Calculated properties

r²SCAN+rVV10 run on low-cristobalite SiO₂(101) (single-silanol coverage: 4.9 nm⁻²), band of the Hf-Cl stretch of Cl bonded to Hf (2 modes per cell) at the reacting site after the step O-HfCl3* + H2O2 → O-HfCl2(OOH)* + HCl (earlier: HfCl4 binds at O-H and loses Cl as HCl), lateral cell size 1.6 nm² (remark: the product may have lower forms) finished: bond length averaged over the stretching bonds = 2.369 Å, k_∥ (Cartesian, interatomic, along the bond) = 11.7 eV/Å²